Computed values

formula	symmetry	system	functional	calculated bandgap [eV]
Hf1 Se4 Zr1	Pc, No. 7	biaxially strained by -2% in the (010) plane	DFT-PBE	0.54